Simulation summary

1. Ba1 Cu1 Ge3, (100) film, thickness t ≈ 9 Å (ordered-cell indices), Ag substitution at the outermost Cu sites: PBEsol computed band gap 0.00 eV
2. In1 La1 Mg2 Si1 in I4mm: mBEEF density of states within about 0.2 eV of the Fermi level 0.569 states/eV per atom